Calculated properties

| formula | symmetry | system | method | remark | result |
|---|---|---|---|---|---|
| rhodium aluminide | #221 | freestanding 0.43-nm-thick (111)-oriented thin film, 5 atomic layers, both faces Al-terminated | r2SCAN | not checked against measurements | per-atom excess energy E_exc vs. bulk (0 K, extra atoms vs. Al metal) 0.669 eV per atom; E_excess/A_nominal at 0 K (surplus atoms vs. metallic Al) 1.75 J/m² |
| osmium monosilicide | #221 | freestanding 2.97-nm-thick (111)-oriented thin film, 35 atomic layers, both faces Si-terminated | PBEsol on rescaled r2SCAN geometries | not checked against measurements | formation energy per atom relative to the bulk compound at 0 K (chemical potential of excess atoms taken from silicon in the diamond structure) 0.083 eV per atom; nominal-area surface energy γ (0 K, excess atoms at the chemical potential of bulk Si in the diamond structure) 1.56 J/m² |
| dinickel silicide | #62 | freestanding 1.75-nm-thick (001)-oriented thin film, 30 atomic layers, both faces Ni-terminated and cut 0.64 Å above the next Si layer | r2SCAN | not checked against measurements | energy ΔE above the bulk crystalline phase (T = 0 K) 0.168 eV per atom; (E − E_bulk)/A at 0 K (A the nominal surface area) 2.21 J/m² |
| TaN | Fm-3m | free-standing 1.14 nm thick (111) film, 9 atomic layers, both faces Ta-terminated | r2SCAN | not checked against measurements | per-atom excess energy E_exc vs. bulk (0 K, extra atoms vs. Ta metal) 0.287 eV per atom; E_excess/A_nominal at 0 K (surplus atoms vs. metallic Ta) 2.47 J/m² |
| NbP | I41md | free-standing 1.58 nm diameter [110] nanowire, 58 atoms per repeat, as Nb29P29 | r2SCAN | not checked against measurements; partly reconstructed from the ideal cut; magnetic here, unlike the bulk, perhaps spuriously | energy ΔE above the bulk crystalline phase (T = 0 K) 0.568 eV per atom; (E − E_bulk)/A at 0 K (A the nominal surface area) 2.24 J/m² |
| IrAl3 | #194 | freestanding [2-1-10]-oriented nanowire, 1.6 nm in diameter,, 56 atoms per repeat, as Al42Ir14 | RPBE on rescaled r2SCAN geometries | not checked against measurements; partly reconstructed from the ideal cut | energy ΔE above the bulk crystalline phase (T = 0 K) 0.320 eV per atom; (E − E_bulk)/A at 0 K (A the nominal surface area) 1.31 J/m² |
| HfN | Fm-3m | free-standing 0.64 nm thick (110) film, 4 atomic layers | RPBE on rescaled r2SCAN geometries | not checked against measurements | energy ΔE above the bulk crystalline phase (T = 0 K) 0.560 eV per atom; (E − E_bulk)/A at 0 K (A the nominal surface area) 2.44 J/m² |
| Al3Os2 | #139 | freestanding [110]-oriented nanowire, 0.99 nm in diameter,, 25 atoms per repeat, as Al15Os10 | r2SCAN | not checked against measurements; partly reconstructed from the ideal cut; magnetic here, unlike the bulk, perhaps spuriously | energy ΔE above the bulk crystalline phase (T = 0 K) 0.918 eV per atom; (E − E_bulk)/A at 0 K (A the nominal surface area) 2.68 J/m² |
| tungsten carbide | #187 | freestanding 3.03-nm-thick (10-10)-oriented thin film, 24 atomic layers, unlike faces with the top one C-terminated | r2SCAN | not checked against measurements; magnetic here, unlike the bulk, perhaps spuriously | energy ΔE above the bulk crystalline phase (T = 0 K) 0.168 eV per atom; (E − E_bulk)/A at 0 K (A the nominal surface area) 3.91 J/m² |
| Ta2Si | I4/mcm | free-standing 0.98 nm diameter [001] nanowire, 24 atoms per repeat, as Ta16Si8 | RPBE on rescaled r2SCAN geometries | not checked against measurements; partly reconstructed from the ideal cut | energy ΔE above the bulk crystalline phase (T = 0 K) 1.101 eV per atom; (E − E_bulk)/A at 0 K (A the nominal surface area) 2.66 J/m² |
| Al3Ni2 | #164 | freestanding 1.4-nm-thick (11-20)-oriented thin film, 7 atomic layers | PBEsol on rescaled r2SCAN geometries | not checked against measurements | energy ΔE above the bulk crystalline phase (T = 0 K) 0.227 eV per atom; (E − E_bulk)/A at 0 K (A the nominal surface area) 1.89 J/m² |
| rhenium | #194 | freestanding [0001]-oriented nanowire, 0.74 nm in diameter,, 13 atoms per repeat | PBEsol on rescaled r2SCAN geometries | not checked against measurements | energy ΔE above the bulk crystalline phase (T = 0 K) 1.813 eV per atom; (E − E_bulk)/A at 0 K (A the nominal surface area) 3.67 J/m² |
| Al3Pt2 | #164 | freestanding [2-1-10]-oriented nanowire, 1.18 nm in diameter,, 29 atoms per repeat, as Al17Pt12 | r2SCAN | not checked against measurements; partly reconstructed from the ideal cut | per-atom excess energy E_exc vs. bulk (0 K, extra atoms vs. Pt metal) 0.609 eV per atom; E_excess/A_nominal at 0 K (surplus atoms vs. metallic Pt) 1.81 J/m² |
| tantalum disilicide | #180 | freestanding [2-1-10]-oriented nanowire, 1.18 nm in diameter,, 36 atoms per repeat, as Ta12Si24 | RPBE on rescaled r2SCAN geometries | not checked against measurements; partly reconstructed from the ideal cut | energy ΔE above the bulk crystalline phase (T = 0 K) 0.665 eV per atom; (E − E_bulk)/A at 0 K (A the nominal surface area) 2.13 J/m² |
| titanium trialuminide | #139 | freestanding [110]-oriented nanowire, 1.33 nm in diameter,, D022 structure, 48 atoms per repeat, as Al36Ti12 | RPBE on rescaled r2SCAN geometries | not checked against measurements | energy ΔE above the bulk crystalline phase (T = 0 K) 0.472 eV per atom; (E − E_bulk)/A at 0 K (A the nominal surface area) 1.57 J/m² |
| ZrSi2 | Cmcm | free-standing 1.91 nm thick (110) film, 32 atomic layers, both faces Si-terminated and cut 0.37 Å above the next Si layer | RPBE on rescaled r2SCAN geometries | not checked against measurements | formation energy per atom relative to the bulk compound at 0 K (chemical potential of excess atoms taken from silicon in the diamond structure) 0.159 eV per atom; nominal-area surface energy γ (0 K, excess atoms at the chemical potential of bulk Si in the diamond structure) 1.43 J/m² |